Calculated properties

splitting of chemisorbed CHCHCHC into adsorbed CCHCHC and a hydrogen adatom on Al-terminated Ni2Al3(10-11) by optB88-vdW//rev-vdW-DF2 (remark: not checked against measurements) => reaction energy (each species adsorbed separately) 0.38 eV
gas–solid reaction MoOCl4(g) + 2 HCOOH(g) → Mo(s) + 2 CO2(g) + 1/2 O2(g) + 4 HCl(g), written per MoOCl4 molecule by ωB97M-V with measured sublimation enthalpies (remark: this method missed its lab check) => reaction enthalpy at 298 K 1.05 eV
F2 adsorbed on Si0.5Ge0.5(100), with OH on each dimer's Si and H on its Ge, on alternate sides of the row, coverage 0.82 per nm², reacted: split into 2 × F (on Si), 1 F-F bond opened by RPBE-D3//r2SCAN+rVV10 (remark: not checked against measurements; one random arrangement of the alloy) => reactive adsorption energy from the gas (negative if exothermic) -7.26 eV
H-terminated Ge(111) (one H per surface Ge atom), etch step (*Ge)GeH3 + *Ge-H → *Ge + *Ge + GeH4(g) (GeH4 leaving, with a neighbour's H; once the site has reacted with 2 H2), 1.25 nm² cell by RPBE//r2SCAN+rVV10 (remark: r2SCAN+rVV10 missed its lab check on desorption; may include the relief of strain in an etched pit) => reaction energy (to the separated products) -0.10 eV, desorption energy of the gaseous product -0.15 eV